Calculations on the trigonal BiSnCuAu(11-20) surface (No. 156) (t_film = 4.4 Å) with PBE yield an avg. NN distance r_NN of 2.619 Å, a film thickness (nucleus to nucleus) of 2.663 Å and a smallest interatomic separation of 2.585 Å.

Calculations on the monoclinic Ag3O4(010) surface (No. 14) (t_film = 4.6 Å) with MACE-MPA-0 (machine-learned potential) yield a γ_surf of 0.74 J/m².

Calculations on AlInGa2O6 (R3) with r2SCAN (remark: doubtful) yield a hole effective mass m_h* harmonically averaged over directions of 1.602 m0.

With rev-vdW-DF2, we obtain for NbW2Mo3S6Se6 (P-62m) a ρ of 6.768 g/cc, an avg. NN distance r_NN of 2.480 Å, an a-axis length of 5.655 Å, a length of lattice vector c of 12.53 Å, an average distance from W to its 6 nearest neighbors of 2.425 Å and an average distance from Nb to its 6 nearest neighbors of 2.471 Å.

With HSEsol, we obtain for the monoclinic ordered Ge0.5Si0.5O2(001) surface (No. 14) (t_film = 9.4 Å) a calculated direct gap E_g,dir of 4.467 eV.

Calculations on trigonal InTaPI (No. 156) with rev-vdW-DF2 yield an average volume per atom of 26.1 A^3/atom.

With RPBE+D3(BJ), we obtain for the (100) surface of In2Al3P5 (Imm2) (8.0 Å film) an electron affinity of 4.06 eV.

With WC, we obtain for orthorhombic BaCsI3 (No. 62) a calculated electronic band gap of 4.02 eV.

Calculations on ScAlN2 (P3m1) with HSE06 yield a calculated electronic band gap of 4.39 eV.

Calculations on cubic Na3AsS4 (No. 217) with PBEsol yield an average volume per atom of 21.3 A^3/atom.

With r2SCAN+D3(BJ), we obtain for monoclinic BiSbS3 (No. 8) a calculated electronic band gap of 1.15 eV.

Calculations on 3C-AlN with PBEsol yield a longitudinal wave speed c_L in a polycrystal of 10.52 km s⁻¹, a shear sound speed (polycrystalline) of 6.052 km s⁻¹ and a Debye characteristic temperature from elastic data of 914.1 K. In experiments on AlN (P63mc), the longitudinal speed of sound is 11 km/s and the Debye temperature is 950 K. In experiments on AlN (wurtzite, P63mc), the transverse speed of sound is 6.333 km/s.

Calculations on the trigonal Si5C(11-20) surface (No. 156) (t_film = 5.4 Å) with PBE yield an avg. NN distance r_NN of 2.115 Å, a film thickness (nucleus to nucleus) of 4.603 Å and a smallest interatomic separation of 1.625 Å.

Calculations on the rhombohedral Mg2AsI(11-20) surface (No. 160) (t_film = 11.2 Å) with PW91 (remark: doubtful: it includes the strain energy of another functional's geometry) yield a γ_surf of 0.30 J/m².

With PBE+U, we obtain for a (110) film of HgNa2O2 (thickness ~7 Å, Cu replacing the outermost Hg atoms) a total magnetic moment per atom of 0.13 μ_B/atom.

With r2SCAN, we obtain for the hexagonal MoHfN2(11-20) surface (No. 187) (t_film = 5.4 Å) a γ_surf of 1.11 J/m².

With LDA, we obtain for the tetragonal Ga4Ti2Y(101) surface (No. 139) (t_film = 8.3 Å) an avg. NN distance r_NN of 2.608 Å, a film thickness (nucleus to nucleus) of 6.461 Å and a smallest interatomic separation of 2.483 Å.

Calculations on the orthorhombic Cu4Pt(001) surface (No. 71) (t_film = 6.6 Å) with LDA yield a work function φ of 4.46 eV.

Calculations on the hexagonal AgCo(11-20) surface (No. 187) (t_film = 8.0 Å) with PBEsol yield a γ_surf of 1.20 J/m².

With PBE, we obtain for a neutral fluorine interstitial (F(i)) in tetragonal SnO2 (No. 137) (Sn-rich case, periodic cell with 24 atoms) a formation energy of 1.31 eV.

Calculations on a neutral copper interstitial (Cu(i)) in monoclinic ordered In0.25Ga0.25Al0.5N (No. 6) (pure-element reservoirs, 32-atom supercell) with AM05 (remark: doubtful: it includes the strain energy of another functional's geometry) yield a formation energy of 4.97 eV.

With PBEsol, we obtain for tetragonal TiTa3C4 (No. 123) an a-axis length of 3.122 Å and a length of lattice vector c of 8.813 Å.

Calculations on the (100) surface of InGa2As3 (Imm2) (8.1 Å film) with PBE0@PBE yield a calculated direct gap E_g,dir of 2.459 eV.

With LDA, we obtain for the (010) surface of Si2CGe (Cm) (8.5 Å film) (remark: doubtful: the gap is so narrow that the bands may be crossed or inverted) a calculated electronic band gap of 0.07 eV.

With PBE0, we obtain for the rhombohedral ordered Ga0.8Al0.2Sb(11-20) surface (No. 160) (t_film = 6.5 Å) (remark: doubtful: the step to a band edge, which was taken from another method's bands, may not hold here) an ionization potential (IP) of 5.26 eV.

With HSE06@PBE, we obtain for a neutral vacancy on the oxygen sublattice (V(O)) (next to 1 Sb and 1 Ta) in trigonal TaK3Sb2O9 (No. 164) (30-atom host supercell) a calculated largest energy gap near the Fermi level of 1.825 eV and a calculated highest occupied to lowest unoccupied eigenvalue gap of 1.825 eV.

Calculations on N substituting for S (next to 3 Hf) in HfNbS4 (P-3m1) (25% N) with r2SCAN+rVV10 yield a density of states within about 0.4 eV of the Fermi energy of 0.561 states/eV per atom.

With r2SCAN, we obtain for Br substituting for O (site 2 of 3) in NaLaZr2O6 (Imm2) (1 in 18) an a-axis length of 5.798 Å, a lattice constant b of 8.430 Å, a length of lattice vector c of 5.732 Å, a ⟨d_NN⟩ (dopant site, 2-fold coordination) of 2.616 Å and a change in cell volume per atom of 3.612 %.

Calculations on rhombohedral ordered InAl0.75Ga0.25O3 (No. 146) with PBE (remark: doubtful: the cell and its end members may not have kept one structure) yield an excess enthalpy over a mechanical mixture of R32 InAlO3 and R32 InGaO3 of 0.712 meV per atom.

With PBEsol+D3, we obtain for tetragonal AlBP2 (No. 115) a highest zone-center phonon frequency of the computed cell of 684.9 cm^-1.

Calculations on the trigonal Si3CGe2(11-20) surface (No. 156) (t_film = 7.3 Å) with PBE yield a work function φ of 4.65 eV.

Calculations on tetragonal Al2Co (No. 139) with PET-OMat-S (machine-learned potential) yield an elastic modulus C11 of 139.1 GPa, an elastic modulus C12 of 151.1 GPa, an elastic modulus C13 of 113.1 GPa, an elastic modulus C33 of 172.0 GPa and an elastic modulus C44 of 125.0 GPa.